First-principles data

HSE gives an interstitial Au atom (Au(i)) in amorphous La2O3 (remark: this method missed its lab check; a learned potential made the glass) a site-to-site standard deviation of the vertical transition level (+3 → +2) relative to the valence band maximum of 0.20 eV, a site-to-site standard deviation of the vertical transition level (+2 → +1) relative to the valence band maximum of 0.83 eV, a site-to-site standard deviation of the vertical transition level (0 → +1) relative to the valence band maximum of 0.60 eV, a site-to-site standard deviation of the vertical transition level (0 → -1) relative to the valence band maximum of 0.44 eV and a site-to-site standard deviation of the vertical transition level (-1 → 0) relative to the valence band maximum of 0.30 eV.
r²SCAN+rVV10 predicts that amorphous Ge22Se39Te39 (remark: a learned potential made the glass) has a density of 4.82 g/cm³.
r²SCAN+rVV10 gives amorphous Zr-doped Ta2O5 (12 cation % Zr) (remark: a learned potential made the glass; this method failed its lab check; its conductivities tend to be low) an Allen–Feldman thermal conductivity κAF at 300 K of 0.696 W/(m K) and a thermal diffusivity α at 300 K of 0.312 mm²/s.
r²SCAN gives amorphous Si-Sc-O (cation ratio Si:Sc = 71:29) (remark: a learned potential made the glass) a formation energy of -3.099 eV atom⁻¹.